Calculated properties

When Sc4Pt2Ga (space group No. 166) is calculated with DFT-r2SCAN, the Sc 3d orbital occupancy per atom is 1.8, the scandium 3d band centre (filled states only, Fermi level at zero) is -2.29 eV, the Pt 5d orbital occupancy per atom is 8.9, the platinum 5d band centre (filled states only, Fermi level at zero) is -4.05 eV, the Ga 4s orbital occupancy per atom is 1.3 and the gallium 4s band centre (filled states only, Fermi level at zero) is -6.59 eV. When Rb2SrThO4 (space group No. 10) is calculated with DFT-r2SCAN, the energy above the convex hull is 0.0 meV/atom, the atomization energy per atom is 5.38 eV per atom, the crystallographic density Dx is 5.90 g/cm³ and the DFT+SOC formation energy is -2.807 eV per atom. We ran r2SCAN+rVV10 on Rb2SnCl4F2 (space group No. 12) and found that its energy spacing of the two uppermost valence bands is 0.04 eV. We ran r2SCAN+U on Bi6PuO12 (space group P-1) and found that its Bi 6s orbital occupancy per atom is 1.7, its bismuth 6s band centre (filled states only, valence band top at zero) is -8.15 eV, its Bi 6p orbital occupancy per atom is 1.3, its bismuth 6p band centre (filled states only, valence band top at zero) is -3.53 eV, its Pu 6d orbital occupancy per atom is 1.6 and its plutonium 6d band centre (filled states only, valence band top at zero) is -3.81 eV. When CoPd2O6 (space group No. 162) is calculated with r2SCAN+U+rVV10 shifted to the HSE06 gap, the calculated absorption onset relative to the band gap is 0.09 eV, the direct-transition absorption onset at α = 10 × 10⁴ cm⁻¹ is 2.72 eV, the α_dir(589 nm) is 0.00 per μm and the ideal PCE at 0.5 μm absorber thickness (direct transitions only) is 10.1 %. When ScTaCo4 (space group No. 216) is calculated with DFT-r2SCAN, the shear modulus of elasticity is 82.2 GPa, the E is 215 GPa, the lateral contraction ratio ν is 0.31, the crystallographic density Dx is 9.75 g/cm³, the bulk modulus of elasticity is 185 GPa and the universal anisotropy index (5G_V/GR + KV/KR − 6) is 0.19. We ran DFT-r2SCAN on Li2EuGeO4 (space group No. 121) and found that its saturation magnetisation μ_0M_s is 0.88 T. We ran r2SCAN+rVV10 shifted to the HSE06 gap on RbKSnCl4 (space group No. 107) and found that its long-wavelength index of refraction is 1.92, its high-frequency dielectric constant is 3.70, its RI at 589 nm is 2.45, its long-wavelength Δn is 0.220, its optical anisotropy Δn (589 nm) is 0.885 and its direct-transition absorption onset at α = 1 × 10⁴ cm⁻¹ is 2.02 eV.